Computed values

With PBE+D3(BJ), we obtain for orthorhombic ordered RuBr$_{1.5}$I$_{1.5}$ [Amm2] (under biaxial strain of +1.6% in the (100) plane) a lattice parameter a of 5.953 Å, a b lattice parameter of 11.69 Å, a c-axis length of 6.790 Å, a theoretical density of 5.784 g cm⁻³, a mean nearest-neighbour distance of 2.585 Å and a shortest center-to-vertex distance in the Br coordination polyhedron of 2.537 Å.